Computed values

crystal; symmetry; case; functional; remark; result
isolated HfO2(011) slab of 3 cation layers cleaved from the bulk polar orthorhombic Pmn21 phase; -; indexed on a 3.4 × 5.1 × 3.8 Å cell, bare, faces named by its polarization as cut; r2SCAN+rVV10; "not checked against measurements; the film left that phase as it relaxed, and what it became depends on the search; the k-mesh can miss a band edge"; "ionization energy at the positive polar face 6.83 eV; VBM depth below the vacuum level of the negative polar face 6.83 eV; P+ surface electron affinity 2.34 eV; electron affinity (negative polarization face) 2.34 eV; calculated E_gap (counting any surface states) 4.49 eV"
bare Ru(0001); -; "HfCl4 adsorbed on a full inhibitor layer of butanethiol (bound by BuSH → C4H9S* + ½ H2; 5.7 per nm²), less one molecule per cell,, 1.57 nm² cell"; rev-vdW-DF2//r2SCAN+rVV10; not checked against measurements; adsorption energy for molecular (undissociated) adsorption, negative if favorable -0.37 eV
gaseous ZrHF3⁻; -; doublet, anion of: trifluorohydridozirconium; ωB97X-D3(BJ); -; "zero-point energy correction 0.272 eV; harmonic wavenumber of the lowest-frequency vibration 103 cm-1; highest harmonic frequency 1464 cm-1"
AlN; F-43m; twin lamella three spacings thick on (111), both faces together; LDA on r2SCAN geometries; not checked against measurements; planar fault energy -159 mJ/m²
a-Ga-Zn-O (cation ratio Ga:Zn = 5:1); -; "Zn atom (bonded to 4 O; 3.53 Å from the defect) at an O vacancy holding one H (charge -1; as H on metal; the missing O was bonded to 3 Ga; nearest metals Ga at 1.3 Å, Ga at 2.0 Å, Ga at 2.4 Å, Ga at 3.0 Å and Ga at 3.5 Å)"; r2SCAN meta-GGA; "not checked against measurements; a learned potential made the glass; metals trap two of the electrons, and in HSE06 such forms are almost never as stable as charge +1; without the cell's charged background, about 0.2 eV higher per unit of positive charge; with the core hole its sign may differ"; "initial-state contribution to the Zn 1s binding energy shift from the average over Zn atoms in the defect-free film 0.31 eV; initial-state contribution to the Zn 1s binding energy shift, referenced to the same atom with no defect present -0.08 eV"
Ge3 La1 Os1; I4mm; r2SCAN structure; LAK + Boltzmann transport with a constant mean free path; not checked against measurements; "transverse orbital magnetoresistance Δρ/ρ at Bλ = 100 T nm (averaged over three axes) 0.54 %; transverse orbital magnetoresistance Δρ/ρ at Bλ = 1000 T nm (averaged over three axes) 25 %; ordinary (orbital) longitudinal magnetoresistance averaged over three axes at a field–mean-free-path product of 100 T nm 0.17 %; ordinary (orbital) longitudinal magnetoresistance averaged over three axes at a field–mean-free-path product of 1000 T nm 7.2 %"
wurtzite AlN with 16.7% Mg and 16.7% Ti on the cation sublattice; -; (0001) film at -1% biaxial strain, one quasi-random Al32Mg8Ti8N48 cell; DFT (PBEsol); the same calculation in r2SCAN+rVV10 missed its lab check; k_t^2 9.0 %
cleavage of the Si-N bond in Si(NH2)F2-N(SiH3)2 (a Si3N4 model cluster) by aqueous F⁻; -; 3 further explicit waters, etchant at 1 mol/L, associative path; LC-ωPBE-D3(BJ)/SMD//B3LYP-D4; "this method missed its lab check; probably overstates the barrier, as another protonated group would leave first; ωB97M-V's Si-N barriers are far below those from measured etch rates"; "activation free energy at 25 °C (largest rise from the reactants or any earlier minimum) 68.1 kJ mol⁻¹; log10 of the per-bond transition state theory rate in s⁻¹ at 25 °C in 1 M etchant 0.9"
polar orthorhombic Hf0.5Zr0.5O2 (space group 29) with a cation-site Ce fraction of 6.25%; -; (001) film at -1% biaxial strain, one quasi-random Hf15Zr15Ce2O64 cell, single domain, axis 1 the long one and 3 along the polarization as counted from fluorite; r2SCAN+rVV10; not checked against measurements; substrate-clamped piezoelectric constant d33,f in the out-of-plane direction -3.31 pm/V
Al(CH3)3 coadsorbed with a pre-existing acetylacetonate adlayer (2.5 acac per nm²) on an Al/Sc-terminated Al3Sc(111) slab; -; 2.03 nm² cell, acac: acetylacetonate; rev-vdW-DF2; "this method missed its lab check on clean surfaces; the layer rearranges into a higher form than its reference, and a lower one may exist"; adsorption energy ΔE_ads (exothermic negative) -0.89 eV
Al6 Re1; Cmcm; randomly located aluminum vacancy defects (V_Al), 6.1 per 100 lattice sites, or 7% of the Al sites; DFT (PBEsol); "the perfect host distorts too; many defects may have changed form on relaxing; not fully relaxed"; N(E_F) 0.36 states/(eV atom)
amorphous Si3N4, surface groups: 4.3 NH2/nm² + 4.3 NH/nm²; -; "reaction Ru(dmbd)(CO)3 → RuC9H10O3(NH2)* (in which the surface's Si-N bond parts, with what it took from the surface in brackets; Ru(dmbd)(CO)3 = tricarbonyl(2,3-dimethylbutadiene)ruthenium), 1.16 nm² cell"; rev-vdW-DF2//r2SCAN+rVV10; "r2SCAN+rVV10 missed its lab check on barriers; its edge-sharing tetrahedra may be unusually reactive; one patch of a glass that a learned potential made; the slab has a lower form"; "activation energy from the adsorbed state 1.67 eV; energy of the transition state with respect to the separated reactants 1.00 eV"
MoO2F2⁺ → F⁺ + MoO2F in the gas phase; -; -; ωB97M-V//ωB97X-D3(BJ); not checked against measurements; E_diss at 0 K 10.88 eV
amorphous InGaZnO4 (cooled at 3 K/ps); -; "O atom (of a hydroxyl; neighbours Ga at 1.88 Å (which has 4 O), Zn at 2.09 Å (4 O), Zn at 2.39 Å (4 O); H at 0.974 Å; 0.97 Å from the defect) at interstitial H (charge +1; as a hydroxyl; nearest metals Zn at 2.6 Å, Ga at 2.6 Å, Zn at 2.7 Å, In at 2.8 Å and In at 3.2 Å)"; LAK ΔSCF on r2SCAN geometries; "a learned potential made the glass; includes a lasting rearrangement of the glass; without the cell's charged background, about 0.2 eV higher per unit of positive charge"; O 1s binding energy relative to the average for oxygen in the defect-free film 1.70 eV
the gas-phase dissociation InCl2(AsH3) → InCl(AsH3) + Cl; -; -; r2SCAN-D4//ωB97X-D3(BJ); not checked against measurements; BDE(0 K) 2.26 eV
wurtzite ZnO; P63mc; interstitial Cu, charge +1, no free-carrier scattering, 1e20 defects/cm³; HSE06 (partly with r2SCAN force constants) + T-matrix and Boltzmann transport; "the same calculation in r2SCAN missed its lab check on dopants that give free carriers; the defect's scattering is probably a little low"; "average phonon-defect scattering rate at 1.5 THz due to force-constant changes only 2.1 ns⁻¹; average phonon-defect scattering rate at 2 THz due to force-constant changes only 20 ns⁻¹; average phonon-defect scattering rate at 3 THz due to force-constant changes only 79 ns⁻¹; average phonon-defect scattering rate at 4 THz due to force-constant changes only 79 ns⁻¹"